Calculated properties

With PBE, we obtain for an ultrathin sheet of niobium(IV) sulfide an E_form of -1.05 eV/atom.

Calculations on monoclinic W2Nb2GeSi7 (Pm, #6) with r2SCAN (remark: doubtful: it includes the strain energy of another functional's geometry) yield an E_form of -0.31 eV/atom.

Calculations on rhombohedral CuFeC2O6 (R-3, #148) with PBE yield an E_form of -1.14 eV/atom.

Calculations on Ca3MnReSe7 (I4mm) with revPBE (remark: doubtful: it includes the strain energy of another functional's geometry) yield an E_form of -0.79 eV/atom.

With r2SCAN, we obtain for cubic CsRbBiTlCl6 (F-43m, #216) (remark: doubtful: it includes the strain energy of another functional's geometry) an E_form of -1.62 eV/atom.

With PET-OMAD-S (machine-learned potential), we obtain for orthorhombic AlB3N4 (Imm2, #44) (remark: doubtful: it includes the strain energy of another functional's geometry) an E_form of -0.94 eV/atom.

Calculations on rhombohedral AgCu2Sn (R3m, #160) with PBE (remark: doubtful: it includes the strain energy of another functional's geometry) yield an E_form of 0.10 eV/atom.

Calculations on tetragonal Sr2TiNbO6 (P4/mmm, #123) with PBE (remark: doubtful: it includes the strain energy of another functional's geometry) yield an E_form of -2.98 eV/atom.

Calculations on monoclinic Mg2CdCaO4 (Cm, #8) with r2SCAN yield an E_form of -2.44 eV/atom.

With MACE-MPA-0 (machine-learned potential), we obtain for tetragonal LiMgH2 (P4/mmm, #123) an E_form of -0.06 eV/atom.

With r2SCAN, we obtain for GaAl7 (R-3m) (remark: doubtful: it includes the strain energy of another functional's geometry) an E_form of 0.02 eV/atom.

With PBE, we obtain for an ultrathin sheet of BiSb3Se6 an E_form of -0.28 eV/atom.

Calculations on cubic PtAsCu6 (Fm-3m, #225) with r2SCAN yield an E_form of -0.04 eV/atom.

Calculations on tetragonal Ni4ZnAl3 (P4/mmm, #123) with PBE (remark: doubtful: it includes the strain energy of another functional's geometry) yield an E_form of -0.55 eV/atom.

Calculations on trigonal NaGe2 (P-3m1, #164) with TPSS (remark: doubtful: it includes the strain energy of another functional's geometry) yield an E_form of -0.06 eV/atom.

With r2SCAN, we obtain for SnGe4Si (P21) an E_form of 0.04 eV/atom.

Calculations on rhombohedral In2Al2SbAs3 (R3m, #160) with PET-OMat-S (machine-learned potential) yield an E_form of -0.26 eV/atom.

With PBEsol, we obtain for PdNi3SiGe3 (Pm) an E_form of -0.43 eV/atom.

With PBEsol, we obtain for orthorhombic Mg2Cu2SiGeO8 (Imm2, #44) an E_form of -1.95 eV/atom.

With PBE, we obtain for monoclinic Li3V3S5Se (Cm, #8) (remark: doubtful: it includes the strain energy of another functional's geometry) an E_form of -1.09 eV/atom.

Calculations on tetragonal TiTaAl2 (I4/mmm, #139) with r2SCAN yield an E_form of -0.39 eV/atom.

With r2SCAN, we obtain for cubic platinum disulphide (Pa-3, #205) (remark: doubtful: it includes the strain energy of another functional's geometry) an E_form of -0.17 eV/atom. In experiments on PtS2 (P-3m1), the formation enthalpy is -108.8 kJ/mol.

With PET-OMat-S (machine-learned potential), we obtain for HfTi3AlN3 (P-3m1) an E_form of -1.45 eV/atom.

Calculations on orthorhombic PtPdGeSi (Pmn21, #31) with MACE-MPA-0 (machine-learned potential) yield an E_form of -0.55 eV/atom.

With SevenNet-0 (machine-learned potential), we obtain for tetragonal Pb3Zr2Se7 (I4/mmm, #139) an E_form of -0.77 eV/atom.

With PBE+D3(BJ), we obtain for hexagonal MnVS2Se2 (P-6m2, #187) (remark: not the ground state) an E_form of -0.63 eV/atom.

Calculations on CdCl2 (Pbcn) with PET-OMat-S (machine-learned potential) yield an E_form of -1.24 eV/atom. Measurements on CdCl2 (C19, R-3m) find a formation enthalpy of -391.5 kJ/mol (298.15 K).

Calculations on BaHCl (P63/mmc) with PET-OMAD-S (machine-learned potential) yield an E_form of -1.59 eV/atom.

Calculations on cubic CaTaFe4 (F-43m, #216) with PBEsol yield an E_form of 0.12 eV/atom.

With PBEsol, we obtain for RuNi3Si4 (R3) an E_form of -0.58 eV/atom.

Calculations on PtSi5C5Sn (P3m1) with LDA (remark: doubtful: it includes the strain energy of another functional's geometry) yield an E_form of 0.02 eV/atom.

With r2SCAN+D3(BJ), we obtain for InGaAlAs3 (P3m1) (remark: doubtful: it includes the strain energy of another functional's geometry) an E_form of -0.45 eV/atom.